Task: estimate the rev-vdW-DF2 result for Cl adatom on Rh(111) (remark: this method missed its lab check).
Answer: chemisorption or physisorption energy (negative if bound) -3.60 eV and formation energy (reference species: HCl(g), H2(g)) -1.33 eV

Q: What does PBE0-D3(BJ) give for gaseous SiI3OCH(CH3)2?
A: The shortest C–H bond is 1.090 Å, the longest C–H bond distance is 1.10 Å, the C-C distance is 1.51 Å, the r(C–O) is 1.44 Å, the r(Si–O) is 1.61 Å and the shortest Si–I bond is 2.420 Å.

Task: estimate the ωB97M-V//ωB97X-D3(BJ) result for the gas-phase ion-pair formation e⁻ + InMe3(thf) → InMe3⁻ + THF⁺ + e⁻ (thf: tetrahydrofuran) (remark: not checked against measurements).
Answer: 0 K thermochemical limit for the reaction 9.62 eV

Task: estimate the PBEsol result for polar orthorhombic (Pca21) Hf0.5Zr0.5O2 with Ce on 6.25% of the cation sites (clamped to the polar phase's (001) plane at -1% biaxial strain, in its own lowest orientation, one quasi-random Hf15Zr15Ce2O64 cell) (remark: not checked against measurements).
Answer: energy difference from the polar Pca2_1 film, E − E_film(Pca2_1) 0.0 meV per formula unit

Q: What does TASK give for H interstitial close to the Si(001)/Al2O3 interface (0.2 Å into the Si from interface 2, the lower (001) face of Si against Al2O3, bonded to 1 O at charge +1, bonded to 1 Si at charge -1) (remark: one site in one model; the same calculation in HSE06 missed its lab check)?
A: The (+1/-1) charge transition level above the Si VBM is 0.27 eV.

Q: What does r2SCAN give for Cr on the Al site in wurtzite aluminum nitride (charge state +1, 2 unpaired electrons)?
A: The separation between the chromium atom and each of its 3 nearest nitrogen atoms is 1.87 Å, the spring constant along the Cr–N axis for each of the 3 nearest N atoms is 11.5 eV/Å², the d(Cr–N) for the 4th nearest N atom is 1.89 Å and the bond-stretching force constant k between Cr and its 4th closest N atom is 9.8 eV/Å².

Q: What does HSE06 give for the Cl interstitial in beta-gallium oxide (C2/m, #12)?
A: The nearest-neighbor Cl-O distance (charge state +1) is 1.83 Å and the nearest-neighbor Cl-O distance (charge state -1) is 2.34 Å.

Task: estimate the transition-state theory on r2SCAN-D4//PBE0-D3(BJ) result for the gas-phase reaction Rh(C5Me5)(chd) + NH3 → Rh(NH2)(chd) + C5Me5H (chd: 1,3-cyclohexadiene) (remark: not checked against measurements; the saddle lies below the separated products; the barrier from the reactants' complex may be much higher).
Answer: log10 k_eff (s⁻¹) per molecule at 100 Pa co-reactant pressure and 200 °C -15.9, log10 k_eff (s⁻¹) per molecule at 100 Pa co-reactant pressure and 300 °C -12.8 and log10 k_eff (s⁻¹) per molecule at 100 Pa co-reactant pressure and 400 °C -10.6

Task: estimate the one-shot HSE06 on r2SCAN+rVV10 orbitals and geometries result for an unsupported 6-cation-layer HfO2 (101) slab cleaved from the tetragonal P42/nmc phase (indices referred to a 3.6 × 3.6 × 5.2 Å cell, clean surfaces, 1 Ba substituting for Hf and 1 O vacancy per 45 Å² surface cell, dopants in the top cation layer) (remark: not checked against measurements; the doped film is only metastable; the k-mesh can miss a band edge).
Answer: ionization energy of the surface near the dopants 6.36 eV, ionization energy at the surface far from the dopants 7.64 eV, EA (surface nearest the dopants) 0.80 eV, E_EA at the face opposite the dopant side 2.08 eV and calculated energy band gap (counting any surface states) 5.56 eV

Task: estimate the r2SCAN result for the W(110)/Ti2ON/W(110) heterostructure with bcc W and a melt-and-quench Ti2ON layer of about 10 Å (mean of 3 small samples, listed from the bottom up, close-packed rows parallel) (remark: this method missed its lab check; a learned potential made the glass; the film has reacted with the leads).
Answer: rigid work of separation at the weakest rigid cut 3.92 J/m2 and relaxed work of separation at the weakest unrelaxed cut 2.04 J/m2

Q: What does r2SCAN on r2SCAN+rVV10 geometries give for the reaction Si-CH3 + H2O → Si-OH + CH4 of one molecule with one Si-CH3 bond in organosilicate glass (SiCOH) in porous form (methyl:Si = 2:3, cell formula Si27C18O45H54) (scission of one 1.84 Å bond chosen for its low-lying transition state, with 3 O and 1 C around the attacked silicon and 3 H and 1 Si around the leaving carbon, whose other bonds lie 110°, 111° and 111° from it) (remark: barely checked against measurements; the glass is a bond-switching model; probably about 0.2 eV too low, to judge by coupled cluster on molecules)?
A: The energy barrier relative to the most stable pre-reaction complex at the bond is 1.95 eV.

Task: estimate the r2SCAN on r2SCAN+rVV10 geometries result for one He atom in vitreous Al3O3N (in the ring of 5 Al, 1 N and 4 O forming one cell's limiting constriction, whose centre lies 1.67 Å from the nearest atom of the undistorted network, shortest contact 2.00 Å for He···O) (remark: not checked against measurements; a learned potential made the glass).
Answer: permeation energy barrier ΔE_perm (top of the easiest pathway through the glass, with the free gas as zero) 1.79 eV and diffusion barrier (highest point on the lowest-barrier path through the glass, relative to the lowest-energy site) 1.63 eV

Task: estimate the PBEsol result for wurtzite AlN with 8.33% Zn and 8.33% Zr on the cation sublattice ((0001) growth plane, 0% biaxial strain, disorder represented by a single quasi-random Al40Zn4Zr4N48 supercell) (remark: not checked against measurements).
Answer: cell length a 3.171 Å and c-axis lattice constant 5.015 Å

Task: estimate the ωB97M-V//r2SCAN+rVV10 result for the ligand transfer F* + SiHCl(CH3)2 → Cl* + SiHF(CH3)2, which hands Cl to a top Al atom (originally bonded to 6 F) on α-AlF3(01-12), six-coordinated site (1.92 nm² supercell) (remark: r2SCAN+rVV10 missed its lab check on barriers; a lower path may exist; the barrier may be largely the molecule's release from another site; the saddle may be that of another motion).
Answer: intrinsic barrier from the adsorbed state 1.17 eV, TS energy relative to separated reactants 0.07 eV, reverse barrier from the adsorbed products 1.69 eV and max_(i<j) (E_j − E_i) along the reaction path, including desorption 1.55 eV

Q: What does r2SCAN give for a Zn atom (bonded to 4 O; 3.83 Å from the defect) at an O vacancy (charge 0; the missing O was bonded to 1 In and 3 Zn; nearest metals In at 1.3 Å, Zn at 1.7 Å, Zn at 2.4 Å, Zn at 2.6 Å and Zn at 3.5 Å) in amorphous In-Zn oxide (In:Zn = 1:2) (remark: not checked against measurements; a learned potential made the glass; with the core hole its sign may differ)?
A: The Zn 1s binding energy shift in the initial-state approximation, relative to the Zn mean in the pristine film is -0.42 eV and the defect-induced initial-state shift in the Zn 1s binding energy of the same atom is -0.34 eV.

Q: What does rev-vdW-DF2 give for Ti(NH3)I2* → Ti(NH3)I* + I* on N/Ti-terminated TiN(100)?
A: The r(Ti···I) of the scissile bond in the transition structure is 3.94 Å, the magnitude of the imaginary vibrational wavenumber at the saddle point, slab kept rigid is 35 cm-1, the Q_ads^TS (Bader, net) is -0.09 e and the ΔE_ZPE‡ for the forward reaction is -0.02 eV.

Q: What does ωB97M-V//PBE0-D3(BJ) give for gaseous HfI (remark: spin-orbit coupling is treated only roughly)?
A: The multiplicity (2S + 1) of the ground state is 2.

Q: What does r2SCAN give for glide on (111) with slip vector 1/2[1-10] in purple plague (AuAl2) (Fm-3m, #225) (d = 1.74 Å between the atomic planes on either side of the cut)?
A: The magnitude of the slip vector is 4.251 Å.

Task: estimate the r2SCAN+rVV10 result for (dimethylamino)trimethylsilane adsorbed on bare amorphous HfO2 (1.19 nm² cell) (remark: one patch of a glass that a learned potential made).
Answer: minimum interatomic distance between N of the adsorbed molecule and Hf of the substrate surface 2.37 Å, maximum Si-N bond elongation upon adsorption 6 % and Bader charge of the adsorbate 0.08 e

Q: What does PBE0-D3(BJ)//ωB97X-D3(BJ) give for O-atom loss on electron ionization of gaseous IrO2I2 (products: IrOI2⁺ + O + 2 e⁻) (remark: not checked against measurements; a ground state's spin is unsure)?
A: The 0 K thermochemical limit for the reaction is 12.17 eV.

Task: estimate the HSE06 result for a vacant N site near the interface of SiO2 on Si3N4 (3.1 Å deep in the a-Si3N4 layer measured from interface 1, bonded to 3 Si) (remark: one site in one model; the glass itself may hold the carrier; this method missed its lab check; includes rebonding).
Answer: mass-weighted displacement ΔQ between charge states +3 and +1 8.3 amu^½ Å

Q: What does r2SCAN+rVV10 on rev-vdW-DF2 geometries give for an ordered monolayer of the alkene C8H8 (Si-H* + R-CH=CH2 → Si-CH2CH2R*, R = phenyl) on H/Si(100)-(2×1) (1 H on each dimer atom) (molecules packed at 3.38 per nm², 2 to a cell) (remark: this kind of calculation missed its lab check; such changes were mostly too negative)?
A: The change in work function after coating, taken as the vacuum-level step with band bending neglected is -0.47 eV.

Task: estimate the PBE0-D3(BJ)//ωB97X-D3(BJ) result for the gas-phase dissociation Bi(OH)3 → Bi(OH)2 + OH (remark: not checked against measurements).
Answer: dissociation energy at 0 K 3.29 eV

Q: What does binary-encounter-Bethe (BEB) theory on Hartree-Fock orbitals with an ωB97M-V threshold give for gaseous RuH(CO)2 (name: dicarbonylhydridoruthenium) (remark: not checked against measurements; Hartree-Fock's electronic state may differ from DFT's)?
A: The total ionisation cross section σ_ion for 70 eV electrons is 11.4 Å², the total ionisation cross section σ_ion for 100 eV electrons is 11.4 Å², the total ionisation cross section σ_ion for 200 eV electrons is 9.58 Å², the total ionisation cross section σ_ion for 500 eV electrons is 5.89 Å² and the total ionisation cross section σ_ion for 1000 eV electrons is 3.64 Å².